With DD-PBE0 on HSE06 geometries, we obtain for a pair made of Al-site Mg and an O monovacancy in theta-aluminium oxide in #12 (defect charge 0, electron spin 1/2, O site with 3 O–Al bonds averaging 1.83 Å and Al site with 6 Al–O bonds averaging 1.93 Å, symmetry approx. C1) (remark: this charge is never the stable one) a combined contribution of all aluminum atoms to the net spin magnetisation of 0.60 electrons, a combined contribution of all magnesium atoms to the net spin magnetisation of 0.11 electrons and a combined contribution of all oxygen atoms to the net spin magnetisation of 0.29 electrons. Calculations on Al0.75Sc0.25N (wurtzite), Hf content 6.25% of cation sites, compensating cation vacancies 2.08% of cation sites (Al32Sc12Hf3N48 SQS (one configuration), (0001) film strained biaxially by +2%, homogeneous +P to -P or reverse switching through the layered hexagonal structure) with r2SCAN (remark: not checked against measurements) yield a switching barrier E_b of 108.8 meV per formula unit, an end-point energy difference of the switching path (final minus initial) at fixed dopant arrangement of 7.9 meV per formula unit and a spontaneous polarization P_s (half the switched charge along c) of 88.5 μC cm⁻². Calculations on an O atom (bonded to 3 Ga; 2.98 Å from the defect) at an O vacancy (charge +2; the missing O was bonded to 3 Ga; nearest metals Ga at 1.6 Å, Ga at 2.5 Å, Ga at 2.7 Å, Ga at 3.2 Å and Ga at 3.3 Å) in Ga2O3 in the amorphous state with LAK on r2SCAN geometries (remark: such values missed their lab check; a learned potential made the glass) yield a nuclear quadrupole coupling constant C_Q of ¹⁷O of 4.55 MHz. With r2SCAN, we obtain for cleavage on the (100) plane of lead(II) selenide in #225 (both surfaces Pb–Se terminated, initial interplanar distance 3.09 Å at the cleavage plane) a tensile stress across the cleavage plane when rigidly opened by 0.15 Å of 2.87 GPa, a tensile stress across the cleavage plane when rigidly opened by 0.3 Å of 4.09 GPa, a tensile stress across the cleavage plane when rigidly opened by 0.45 Å of 4.43 GPa, a tensile stress across the cleavage plane when rigidly opened by 0.6 Å of 4.29 GPa, a tensile stress across the cleavage plane when rigidly opened by 0.8 Å of 3.78 GPa and a tensile stress across the cleavage plane when rigidly opened by 1.05 Å of 2.99 GPa. With RPBE at r2SCAN's lattice, we obtain for Mg on Si's site next to P on C's site in 4H-SiC in P63mc (4H polytype, charge -1, C3v symmetry, local vibrational mode: the highest of 5, mostly of atoms other than the defect's Mg, 2-fold degenerate) (remark: may lie within the host's longitudinal optical band) a harmonic wavenumber of 967 1/cm. Calculations on one Kr atom in amorphous GeSe2 (at one cell's lowest site, centred 3.57 Å from the nearest atom of the undisturbed glass, closest contact Kr to Se 3.72 Å, at rest) with r2SCAN+rVV10 (remark: a learned potential made the glass) yield a harmonic wavenumber ν̃ of the highest-frequency guest mode in a rigid glass matrix of 60 1/cm, a 2nd highest harmonic frequency of the guest (host atoms fixed) of 40 1/cm and a 3rd largest harmonic wavenumber of the guest species with the host immobilized of 20 1/cm. Calculations on an O atom (bonded to 2 In, 1 Ga and 1 Zn; 3.64 Å from the defect) at interstitial H (charge +1; as a hydroxyl; nearest metals Ga at 2.4 Å, Zn at 2.5 Å, Ga at 3.2 Å, Ga at 3.3 Å and In at 3.4 Å) in melt-quenched amorphous InGaZnO4 (quench rate 270 K/ps) with HSE06 on r2SCAN geometries (remark: such values missed their lab check; a learned potential made the glass) yield a nuclear quadrupole coupling constant C_Q of ¹⁷O of 1.08 MHz. With r2SCAN+rVV10, we obtain for the reaction Hf-O + HBr → Hf-Br + H-O of one molecule with one Hf-O bond in Hf2Si2O5N2 in the amorphous state (one typical 2.27 Å Hf–O bond, bonded neighbours: 5 O and 2 N for the target Hf, 3 Hf for the outgoing O, whose back-bonds lie at 101° and 106° to the bond) (remark: this method missed its lab check on reaction energies; a learned potential made the glass; other bonds change too; the search is unsure in glasses with a metal; the molecule falls apart with no barrier; the attacked bond doesn't fully break) an energy of the product minus that of the free molecule plus the empty glass of 2.04 eV. Calculations on the reaction Fe* + 3 F* + 3 HCl(g) → Fe vacancy + FeCl3(g) + 3 HF(g) at a top Fe atom (originally bonded to 5 F) on fivefold-coordinated site on FeF3(01-12) (surface area of 1.33 nm² per cell) with rev-vdW-DF2//r2SCAN+rVV10 (remark: r2SCAN+rVV10 missed its lab check on which materials etch) yield a net reaction energy per atom removed of 2.83 eV. Calculations on the aqueous cleavage of the Si-Si bond of SiF3-SiH2CH3 (a cluster model of carbon-doped silicon) by HF (3 additional explicit H₂O, etchant at 1 mol L⁻¹, associative reaction path) with PBE0-D3(BJ)/SMD//B3LYP-D4 (remark: this method missed its lab check) yield a free energy of the pre-reaction complex with respect to the isolated reactants at 25 °C of 32.5 kJ mol⁻¹, a G(TS1) − G(separated reactants) for Si–F bond formation with H transfer at 25 °C of 29.2 kJ mol⁻¹, a Gibbs energy of the addition intermediate at 25 °C measured from the isolated reactants of 18.6 kJ mol⁻¹, a Gibbs free energy change from the separate reactants to transition state 2 (Si–Si bond rupture with 2 H transfers) at 25 °C of 122.9 kJ mol⁻¹ and a Gibbs free energy of the product complex relative to the separated reactants at 25 °C of -85.0 kJ mol⁻¹. With optB88-vdW//rev-vdW-DF2, we obtain for the reaction H2* → 2 H* on Ru(10-15) precovered with 1.8 dmbd per nm² (1.69 nm² cell, dmbd: 2,3-dimethylbutadiene) (remark: the same calculation in rev-vdW-DF2 missed its lab check on clean surfaces' barriers; no saddle was found on the path) a highest energy on the proposed pathway, referenced to products adsorbed on separate slabs of 0.71 eV and a highest energy on the proposed pathway, relative to the vapor-phase reactant of -0.48 eV. With DD-r2SCAN, we obtain for As on N's site next to a vacancy of N in wurtzite GaN in P63mc (net spin 0 μB at charge +1 and 1 μB at charge 0, in a metastable form at charge +1) (remark: such values missed their lab check) an E(q = +1, R_eq of q = 0) − E(q = +1, R_eq of q = +1) of 0.79 eV, a Huang–Rhys factor for lattice relaxation after the charge-state change 0 → +1, evaluated in charge state +1 of 29, a ħω_eff, charge state q = +1, along the +1/0 configuration coordinate of 23 meV, an E(q = 0, R_eq of q = +1) − E(q = 0, R_eq of q = 0) of 0.77 eV, a Huang–Rhys factor for lattice relaxation after the charge-state change +1 → 0, evaluated in charge state 0 of 28 and a ħω_eff, charge state q = 0, along the +1/0 configuration coordinate of 24 meV. Calculations on a pair made of Si-site C and Si-site Ge in quartz (silicon dioxide) in #154 (total magnetic moment 0 μB for q = 0 and 1 μB for q = -1) with DD-r2SCAN (remark: one charge is never the lowest (negative U); such values missed their lab check) yield a vertical excitation energy from the defect level to the CBM, initial charge state -1 of 4.84 eV and a vertical photoluminescence energy for hole capture at charge -1 of 5.74 eV. With rev-vdW-DF2, we obtain for an ordered monolayer of the silanetriol C6H8O3Si (O-H* + R-Si(OH)3 → O-Si(OH)2R* + H2O, R = phenyl) on hydroxylated monoclinic ZrO2(-111) at a bridging-OH density of 4.5 nm⁻² (2.25 molecules/nm², 1 per cell) (remark: this kind of calculation missed its lab check; such changes were mostly too negative; the silanes aren't cross-linked; protons moved, so the layer isn't quite the equation's product; includes a rearrangement of the surface) a vacuum level shift ΔE_vac on coating, excluding band bending of -0.62 eV. Calculations on the reaction Zr(CH3CH(CH2)CH3)Br3* → Zr(CH3C(CH2)CH3)Br3* + H* on Al-terminated D023-ZrAl3(110) with optB88-vdW//rev-vdW-DF2 (remark: the same calculation in rev-vdW-DF2 missed its lab check; the barrier may be too low, as DFT didn't follow the whole path) yield a forward barrier E_a,fwd, referenced to the adsorbed reactant of 0.53 eV. Calculations on a free-standing (010) slab of polar orthorhombic (Pca21) ZrO2 with 6 cation layers (polar c axis, 2×1 cell, bare, Ge-doped with 1 Ge replacing Zr per 54 Å² cell, dopants in the second cation layer) with LDA on r2SCAN+rVV10 geometries (remark: not checked against measurements) yield a Ge doping energy ΔE with uptake of GeO2 (rutile) and release of ZrO2 (monoclinic) of 0.021 eV per Ge and a doping-induced shift of the dopant-side vacuum level relative to the far-side vacuum level of -0.26 eV. Calculations on the reaction Rh(hfac)(CO)2* → Rh(CO)2* + hfac* on Rh(111) precovered with 5.7 NH per nm² (1.57 nm² cell, hfac: hexafluoroacetylacetonate) with harmonic transition-state theory on rev-vdW-DF2 (remark: this method missed its lab check on clean surfaces' barriers; the barrier may be too high, as the path starts above the reactants' lowest state; may be too fast, as any rise to the separated fragments isn't counted) yield a log₁₀ of the forward rate constant k_f (s⁻¹) at 200 °C of -12.4, a log₁₀ of the forward rate constant k_f (s⁻¹) at 300 °C of -7.9, a log₁₀ of the forward rate constant k_f (s⁻¹) at 400 °C of -4.7 and a log10 of the reactive sticking probability at 300 °C, assuming no blocking by the layer of -2.9. With PBE0-D3(BJ)/SMD//B3LYP-D4 with no outer waters and a literature proton hydration energy, we obtain for the aqueous half-reaction [TiOCl3(H2O)2]⁻ + e⁻ ⇌ [TiCl3(OH)2(H2O)]²⁻ (remark: the same calculation in ωB97M-V/SMD missed its lab check; the method's mean absolute error on like measurements is 0.38 V) a standard redox potential (vs. SHE) of -0.82 V. With HISS, we obtain for F on O's site in amorphous Ga-Zn oxide (Ga:Zn = 5:1) (at an O site originally bonded to Ga at 1.85 Å, Ga at 1.85 Å, Ga at 1.89 Å) (remark: a learned potential made the glass; not checked against measurements; one site in one model; one of its charges may have a lower form; the ion has left its site, so it's more like an interstitial near a neutral vacancy; it settled at another place or with other bonds) a (+/−) CTL below the CBM of 0.43 eV. With HSE06-D3(BJ)//r2SCAN+rVV10, we obtain for the etch step *InCl + Cl2(g) → *InCl-Cl + Cl (on 1 As), where Cl is shared with In (Cl2 splitting its Cl-Cl bond; once the site has reacted with 1 Cl2) on bare InAs(110) surface (surface area of 1.57 nm² per cell) (remark: not checked against measurements; a barrierless path may exist; a higher saddle may lie on the way; a lower path may exist; the saddle covers only a later part of the step) an energy barrier from the start of the reaction path of 0.57 eV and a transition-state energy vs. reactants at infinite separation of -2.19 eV. With r2SCAN+rVV10, we obtain for ferroelectric orthorhombic HfO2 (space group Pca21) with 1.56% of the anion sites occupied by N and 1.56% by H (Hf32O62NH cell at zero stress, coherent polarization reversal along the Pbcm pathway, O ions moving across the cation planes) (remark: this method missed its lab check; real films switch at far lower fields) a homogeneous-switching coercive field from the path's steepest slope, forward of 19.2 MV/cm and an intrinsic coercive field from the maximum slope of the switching path, backward of 18.9 MV/cm. Calculations on antipolar orthorhombic (Pbca) HfO2 with La on 6.25% of the cation sites and P on 6.25% of the cation sites (stress-free, one quasi-random Hf28La2P2O64 cell) with HSE06 on r2SCAN+rVV10 geometries (remark: not checked against measurements) yield a theoretical E_gap (counting any defect levels) of 5.52 eV. With LAK on r2SCAN geometries, we obtain for an O atom (bonded to 1 Ga and 3 Zn; 2.96 Å from the defect) at an O vacancy (charge 0; the missing O was bonded to 1 Ga and 3 Zn; nearest metals Zn at 1.2 Å, Ga at 1.4 Å, Zn at 3.0 Å, Zn at 3.2 Å and Ga at 3.2 Å) in amorphous In-Ga-Zn oxide (In:Ga:Zn = 1:3:2) (remark: such values missed their lab check; a learned potential made the glass; includes a lasting rearrangement of the glass) a nuclear quadrupole coupling constant C_Q of ¹⁷O of 2.36 MHz. With CCSD(T)//ωB97X-D3(BJ), we obtain for the vapor-phase ligand metathesis of PtF6 with SiH2Cl2 giving PtHF5 and SiHCl2F (remark: not checked against measurements; a large T1 diagnostic; a species has a lower, rearranged form; strong spin-orbit coupling is left out) an enthalpy change of the reaction at 298 K of -235.1 kJ mol⁻¹. With HSE06, we obtain for In-on-Hf substitutional defect near the amorphous HfO2/amorphous InGaZn4O7 heterointerface (7-coordinated site (all O) in amorphous HfO2, 2.6 Å away from interface 1) (remark: one site in one model; this method missed its lab check) a Fermi-contact term A_iso for O-17, atom of highest spin density, q = 0 of -49.3 MHz. Calculations on a pair made of Si-site Hf and Si-site P in beta-trisilicon tetranitride in #176 (charge 0, spin 1/2, about C1 symmetry, nucleus: Si with 4 N at 1.73 to 1.74 Å, 4.61 Å from the atom with the most spin) with DD-PBE0 on HSE06 geometries (remark: this charge is never the stable one) yield a Voronoi atomic spin population ρ of 0.020 electrons. Calculations on Al(C2H5)2* → Al(C2H5)* + C2H5* on Al-terminated NiAl(100) with RPBE//rev-vdW-DF2 (remark: this method puts whole depositions too far uphill) yield a reaction energy with each species adsorbed separately of -1.02 eV. With r2SCAN, we obtain for a pair made of Si-site B and a Si-on-Hf antisite defect in zircon-type hafnium orthosilicate (q = -1) (remark: such values missed their lab check) an initial-state chemical shift of the O 1s binding energy with respect to the defect-free host, averaged over 2 atoms located 4.3 Å from the center of the defect of -1.19 eV and an initial-state O 1s core-level binding energy shift relative to the pristine crystal for an atom 6.2 Å from the defect center of -0.47 eV. With r2SCAN+rVV10, we obtain for a free-standing (111) slab of polar orthorhombic (Pca21) HfO2 with 6 cation layers (polar axis c, with 1 × (OH⁻ added on the positive face and H⁺ added on the negative face), doped with 1 La for Hf and 1 interstitial H per 45 Å² cell, dopants in the middle layers) (remark: not checked against measurements) a doping reaction energy (reactants: H2O and hexagonal La2O3, by-product: monoclinic HfO2) of 0.565 eV per La. Calculations on the reaction Co(acac)2* → Co(acac)* + acac* on Al/Co-terminated CoAl(110) (acac: acetylacetonate) with harmonic transition-state theory on rev-vdW-DF2 (remark: this method missed its lab check on barriers) yield a log10 of the probability of reaction per surface impingement from the gas at 300 °C of 0.0. With r2SCAN, we obtain for V_O + H near the interface of a-Al2O3 on a-SiO2 (2.1 Å into the a-Al2O3 from interface 1) (remark: one site in one model; not checked against measurements) an energy released on binding a free H atom, with the defect in charge state +1 both before and after of 3.90 eV and an energy released on binding a free H atom, with the defect in charge state 0 both before and after of 2.35 eV. With HSE06-D3(BJ)//r2SCAN+rVV10, we obtain for the reaction SiH3CH3(g) → SiH3* + CH3* (dissociative adsorption) at the two atoms of one dimer (bare Ge and bare Ge) on Cl/Ge(001)-(2×1), Cl-covered everywhere but the reaction site (A = 2.56 nm² per surface cell) (remark: not checked against measurements) an adsorption energy before reaction (negative if bound) of -1.04 eV and a reaction energy ΔE, separated reactants → product of -1.92 eV.